Calculated properties

With r2SCAN+rVV10 with the gap of HSE06, with independent particles, we obtain for Cs2ZnSnTe4 [I-42m, #121] an imaginary refractive index k of the film at 365 nm of 0.55 and a n (film, λ = 365 nm) of 2.67.
Calculations on the MnFe2Co3(103) surface [P4/mmm, #123] with r²SCAN yield a surface energy per unit area of 2.68 J m⁻².
With r²SCAN, we obtain for HfZr3N4 [Pm-3m, #221] a crystal density of 8.83 g/cc, an energy of cohesion of 7.24 eV/atom and a DOS at the Fermi level of 0.322 per eV per atom.
Calculations on CsDyZnTe3 [Cmcm] with r2SCAN+rVV10 yield an orientationally averaged coefficient of linear thermal expansion αL at 300 K from fully quasiharmonic r²SCAN calculations of 22.3 ×10⁻⁶ K⁻¹, an absolute ratio of negative- to positive-Grüneisen mode contributions to thermal expansion at 300 K, calculated with r²SCAN of 0.00 % and an adiabatic temperature rise per unit pressure at 300 K from dispersion-corrected r2SCAN of 15.51 K/GPa.